Q: What does DFT (LDA) give for FeGeN2 (P63/mmc, #194)?
A: The magnetic moment is 0.42 μB/atom.